Mn3Ni2RhP3 in Amm2, (011) surface, ending in Mn over P and Ni / r2SCAN meta-GGA / E_vac − E_F 4.3 eV
HfHSeI in R3m / r2SCAN+rVV10 / formation energy relative to the convex hull 0.0 meV/atom / energy of cohesion 4.37 eV per atom / mass density 7.80 g/cm3 / formation energy with SOC -1.062 eV per atom
alpha-silver antimony sulfide in C2/c, S_i, in the growth regime where the defect forms most readily / r2SCAN with HSE06 band edges / formation energy (charge +2, Fermi level at VBM) 0.05 eV / formation energy (charge 0, Fermi level at VBM) 0.90 eV / formation energy (charge -1, Fermi level at VBM) 2.68 eV / formation energy (charge -2, Fermi level at VBM) 3.97 eV
monoclinic C12H8Ca2O6 in P21/c, (011) slab, HO-terminated, with H, CH, C (out of CH), C (out of CHO) and H2O beneath, from the bulk band edges / HSE06 hybrid DFT / VBM depth below vacuum 6.4 eV
rhombohedral KZn2(BO3)Cl2 in R32, S_Cl / r2SCAN with HSE06 band edges (remark: further charges may be stable) / unpaired electron number in the q = 0 state 1 / unpaired electron number in the q = -1 state 0.00
trigonal CaZrRuO6 in P-31c, (0001) slab, terminated by half a layer of Ca, with 3 O beneath / r2SCAN meta-GGA / surface energy γ 0.6 J/m^2
monoclinic Ba2LaTaO6 in C2/m, (001) slab, terminated by half a layer of La, with O beneath, from the bulk band edges / r2SCAN meta-GGA / VBM depth below vacuum 3.2 eV
cubic HgCd3Se4 in P-43m, V_Se, in the growth regime where the defect forms most readily / r2SCAN+rVV10 with HSE06 band edges / formation energy (charge +2, Fermi level at VBM) 0.42 eV / formation energy (charge 0, Fermi level at VBM) 1.79 eV / formation energy (charge -1, Fermi level at VBM) 3.51 eV